Q: What does r2SCAN give for CaAu2Ga5 (C2/m, No. 12)?
A: The Ca 3d PDOS at EF (states/eV/Ca atom) is 0.21, the Au 5d PDOS at EF (states/eV/Au atom) is 0.10, the Ga 4s PDOS at EF (states/eV/Ga atom) is 0.11 and the Ga 4p PDOS at EF (states/eV/Ga atom) is 0.29.